According to r2SCAN+rVV10, the etch step (*O)2SiCl2 + Cl2(g) → (*O)SiCl3 + *OCl (Cl2 breaking the Si-O back bond; once the site has reacted with 1 HCl) on amorphous SiO2 with 4.1 OH per nm² (at the Si that starts bonded to O at 1.60, O at 1.61, Cl at 2.03 and Cl at 2.04 Å, whose 1.61 Å bond breaks, 1.45 nm² cell) (remark: not checked against measurements; one patch of a glass that a learned potential made; one site of one small amorphous model; the surface is metastable, as it has a lower form) has an adsorption energy before reaction (negative if bound) of -0.47 eV and a reaction energy (from the separated reactants to the product) of 0.94 eV.